DFT-r2SCAN run on intermetallic Ba3Ir4Ga4 in I-43m, cubic finished: absolute value of eQV_zz/h at the iridium nucleus = 327 MHz, highest Ir NQR frequency = 163 MHz
r2SCAN+rVV10 run on HgRbBrF2 in P21/m, monoclinic finished: zz component of the Hg electric-field-gradient tensor in its principal axis system = -26.7 ×10²¹ V/m², asymmetry parameter η of the Hg EFG tensor = 0.89